Calculated properties

r2SCAN+rVV10 gives the reaction O-H* + Sn(NMe2)4 → O-Sn(NMe2)3* + HNMe2 (first ligand exchange) on wurtzite ZnO(101̄0), hydroxylated with 3.0 nm⁻² terminal OH, 3.0 nm⁻² bridging OH and 3.0 nm⁻² H₂O (1.34 nm² cell) a Bader charge of the reacting H atom at the transition state of 0.59 e, a Bader charge of the reacting Sn atom at the transition state of 2.25 e and a Bader charge of the reacting N atom at the transition state of -1.20 e.